| Crystal | System | Theory | Remark | Result |
|---|---|---|---|---|
| bare Pnma-NiSi(010) (shortest cell edge along b) | Si atom (in C2H6ClSi; bonded to 2 C and Cl, and to Si of the surface) of reacted SiMe2Cl2 (split into C2H6ClSi (on Ni and Si) and Cl (on Si)), areal coverage of 0.89 per square nanometer | PBEsol ΔSCF on r²SCAN+rVV10 geometries | its lab check passed, but had no case like this; the thin slab distorts; the surface is metastable, as it has a lower form; other products may be lower | E_B(Si 2p3/2) (E_F = 0, calibrated to one experimental line) 100.62 eV; Si 2p3/2 CLS relative to the substrate component 0.86 eV |
| Bi(SH)2 + SH dissociation channel of the isolated Bi(SH)3 molecule | - | ωB97M-V//ωB97X-D3(BJ) | not checked against measurements | BDE at 0 K 2.28 eV |
| CH3C(CH2)CH3 on the Al/Co-terminated (110) surface of CoAl | - | rev-vdW-DF2 | - | adsorption zero-point energy difference, adsorbed minus free state -0.01 eV; sum of net atomic Bader charges over the adsorbate -0.58 e; work function change upon adsorption at one adsorbate per 0.91 nm² -0.75 eV; highest harmonic wavenumber of the adsorbate 2996 cm^-1 |
| Pca2₁ HfO2 with 6.25% Sn on the cation sites | single-domain (111) epitaxial film at 0% in-plane biaxial strain, single Hf30Sn2O64 SQS, 1 ∥ long axis, 3 ∥ polarization defined relative to the fluorite phase | r²SCAN+rVV10 | not checked against measurements | piezoelectric strain coefficient d33,f of a clamped thin film, normal to the film plane -2.04 pm/V |
| parallel bilayer van der Waals heterostructure of PtSe2 on SnS2 undergoing interlayer sliding from AbC AbC to AbC BcA | atomic planes listed from the bottom, A/B/C for anions, layers strained to share one in-plane unit cell | optB86b-vdW | not checked against measurements; sensitive to the choice of valence shells | interlayer binding energy (in AbC AbC stacking) 21.79 meV/Å²; sliding barrier (out of AbC AbC stacking) 23.50 meV per unit cell; sliding barrier per area (out of AbC AbC stacking) 1.993 meV/Å²; sliding barrier (out of AbC BcA stacking) 22.75 meV per unit cell; peak interlayer shear stress (out of AbC AbC stacking) 497 MPa |
| Al2I6 as a crystalline solid | molecular crystal in the P21/c structure, primitive cell of 2 formula units | PBE0-D4//rev-vdW-DF2 | the same calculation in rev-vdW-DF2 missed its lab check on differences between like compounds; melting and decomposition are ignored; a very soft mode may overstate the entropy and pressure | base-10 logarithm of the vapor pressure in Pa at 25 °C -7.4; base-10 logarithm of the vapor pressure in Pa at 125 °C -1.6; base-10 logarithm of the vapor pressure in Pa at 175 °C 0.4; base-10 logarithm of the vapor pressure in Pa at 225 °C 1.9; T_sub(P_vap = 1 Torr) 506 K |
| gaseous MoF4 | name: molybdenum tetrafluoride | B2GP-PLYP-D3(BJ)//ωB97X-D3(BJ) | not checked against measurements | IP_vert 9.91 eV; IP_ad 9.46 eV; vertical EA 0.32 eV; adiabatic electron affinity 2.40 eV; E(neutral) − E(anion) at the anion's equilibrium geometry 3.75 eV |
| adsorbed RuH(PF3)3 on Al-terminated RuAl(100) | - | RPBE//rev-vdW-DF2 | the same calculation in rev-vdW-DF2 missed its lab check | reaction energy to form it from solid ruthenium and gaseous HF, PH3 and H2 -5.71 eV |